First-principles data

formula	symmetry	system	functional	remark	formation energy per atom [eV/atom]
CdZnSSe	Cm, No. 8	-	rSCAN	doubtful: it includes the strain energy of another functional's geometry	-0.8
Ba3HfTi2O9	Amm2, No. 38	-	MACE-MPA-0 (machine-learned potential)	-	-3.3
GeSnO2	P4mm	-	rev-vdW-DF2	-	-1.3
PbCdSSe	R3m, No. 160	-	GGA-PBEsol	-	-0.5
Ga8PAs6Sb	Pmm2, No. 25	-	PET-OMAD-S (machine-learned potential)	-	-0.3
CaGe2	P-3m1, No. 164	-	DFT-LDA	-	-0.5
Sn3TeSSe4	Cm, No. 8	-	r²SCAN	doubtful: it includes the strain energy of another functional's geometry	-0.4
In3PAsSb	Cm	-	r²SCAN	-	-0.3
LaLuAl2O6	P-3m1	-	revTPSS	-	-3.2
BiFeO3	R3c, No. 161	-	LAK	not the ground state; doubtful	-1.6
Li2TaNbO6	R3, No. 146	ordered R3 structure with 23% unlike-atom pairs	GGA-PBE	doubtful: it includes the strain energy of another functional's geometry	-2.5
TaWC2	P4/mmm, No. 123	-	SCAN	-	-0.1